PET-OMat-S (machine-learned potential) gives Ga5PAs2Sb2 [R3m] an energy of formation of -0.22 eV/atom.
PET-OMat-S (machine-learned potential) predicts that wurtzite GaAs has an energy of formation of -0.33 eV/atom. As measured, GaAs (F-43m) has a formation enthalpy of -71 kJ/mol (298 K).
DFT-PBE gives the scandium tantalum niobium nitride Sc2TaNbN4 [P-6m2] an energy of formation of -1.66 eV/atom.
DFT-PBE gives the nickel phosphide NiP [Pbca] (remark: doubtful: it includes the strain energy of another functional's geometry) an energy of formation of -0.44 eV/atom.
DFT-r2SCAN predicts that the mercury indium gallium telluride HgInGaTe4 [I-4] has an energy of formation of -0.39 eV/atom.
PET-MAD-S 1.6 (machine-learned potential) gives the tantalum titanium carbide Ta2TiC3 [I4/mmm] an energy of formation of -0.88 eV/atom.
DFT-r2SCAN gives Ge3C [R3m] an energy of formation of 0.54 eV/atom.
PET-OMat-S (machine-learned potential) predicts that an atomically thin sheet of HfTiS2Se2 [Pm] (1L nanosheet) (remark: doubtful: it includes the strain energy of another functional's geometry) has an energy of formation of -1.32 eV/atom.
PBE+D3(BJ) gives Al2GaB3N3P3 [P-62m] an energy of formation of -0.33 eV/atom.
DFT-PBE gives wurtzite ZnS [P6_3mc] an energy of formation of -0.82 eV/atom. When ZnS (zincblende, F-43m) is measured, the formation enthalpy is -206 kJ/mol (298.15 K).
DFT (LDA) gives the indium gallium aluminum phosphide In2Ga2AlP5 [R3m] (remark: doubtful: it includes the strain energy of another functional's geometry) an energy of formation of -0.33 eV/atom.
DFT-r2SCAN gives GaAl2Bi3 intermetallic [Imm2] an energy of formation of 0.00 eV/atom.